DFT results

Formula	Space group	Theory	⟨dNN⟩ (Ag site, 6-fold coordination) [angstrom]
Ag₂Cu₂TeO₆	C2/m, monoclinic	PBEsol	2.759